According to r2SCAN+rVV10, palladium in an interstitial position in 2H-MoSe2 has a Bader charge of the Pd atom (defect charge 0) of 0.00 e.
According to r2SCAN, substitutional palladium on the aluminum site in ordered Sc0.125Al0.875N in #8 (an ordered alloy, on the 2a site with 4 N neighbours at a mean 1.91 Å) has a Bader charge of the Pd atom (defect charge +2) of 1.01 e, a Bader charge of the Pd atom (defect charge -1) of 0.52 e, a Bader charge of the Pd atom (defect charge -2) of 0.18 e and a Bader charge of the Pd atom (defect charge -3) of -0.29 e.
At the r2SCAN level, palladium in an interstitial position in α-quartz GeO2 in #152 shows a Bader charge of the Pd atom (defect charge +3) of 1.33 e, a Bader charge of the Pd atom (defect charge +1) of 0.61 e, a Bader charge of the Pd atom (defect charge 0) of 0.16 e, a Bader charge of the Pd atom (defect charge -1) of 0.29 e and a Bader charge of the Pd atom (defect charge -2) of -0.03 e.
According to r2SCAN+rVV10, palladium in an interstitial position in GaSb has a Bader charge of the Pd atom (defect charge 0) of -0.41 e.
At the r2SCAN level, palladium in an interstitial position in Al7BN8 in #8 (an ordered alloy) (remark: this charge state isn't settled) shows a Bader charge of the Pd atom (defect charge -1) of -0.35 e.